{"compound": "In2AlAsSe3", "space_group": "Cm", "method": "r2SCAN+rVV10", "remark": "without LO-TO splitting", "ω_max(Γ) [cm-1]": 417}
{"compound": "Sr2ZnO3", "space_group": "C2/c", "method": "r2SCAN", "static relative permittivity": 15.0}